DFT results

Within DFT-PBEsol, thortveitite-type Zn2P2O7 is found to have a calculated direct band gap of 4.004 eV.